Calculated properties

Crystal; Symmetry; Case; Functional; Remark; Result
Ti-Ir-Ag compound Ti₄IrAg; P4/mmm; -; DFT-PBEsol; -; volume per atom 15.8 Å3/atom
Pt-Pd-Sn compound PtPd₈Sn₂; -; (001) film, about 12 Å thick (on the ordered crystal's own axes); DFT-PBEsol; -; computed electronic band gap 0.00 eV
Ru-Co-Al compound RuCo₂Al; Fm-3m; (110) face, 6.1 Å film; DFT-PBEsol; -; vacuum work function 4.94 eV
Sr₂BiSbO₆; R3; -; DFT-PBEsol; -; "stiffness matrix element C44 47.10 GPa; ω_max(Γ) of the simulation cell 645.5 cm⁻¹; Poisson's ratio (Voigt–Reuss–Hill average) 0.324; isotropic aggregate V_P 4.924 km/s; shear sound speed (polycrystalline) 2.515 km/s; Debye temperature derived from elastic moduli 336.4 K"
scandium nickel gallium germanide (Sc₃NiGa₃Ge₂); P31m; Si at the Ge position (SiGe), 1 in 6; hybrid DFT (HSE06); -; DOS within ~0.4 eV of E_F 0.379 states/eV per atom
Ta4GaB; P4/mcc; (110) surface, 8.5 Å film; HSE12; doubtful; DOS within ~0.2 eV of E_F 0.579 states/eV per atom
Zr-Cu-Zn compound ZrCu₂Zn; Fm-3m; -; hybrid DFT (HSE06); doubtful: it includes the strain energy of another functional's geometry; formation energy from the elements -0.23 eV atom⁻¹
CuBiO3; -; (001) film, about 13 Å thick (on the ordered crystal's own axes), with Sb for the outermost Bi; DFT-PBEsol; -; electron affinity χ 5.66 eV